| Compound | Space group | System | Theory | Remark | Density of states within about 0.2 eV of the Fermi level [states/eV per atom] | Energy relative to the unstrained cell [meV/atom] | Uniaxial stress, positive in tension [GPa] |
|---|---|---|---|---|---|---|---|
| cubic In7Te (indium telluride) | Fm-3m | +0.75% uniaxial strain along [110] | DFT-PBEsol | doubtful: the k-mesh, or the interpolation on it, may be too coarse | 0.383 | 0.118 | 0.244 |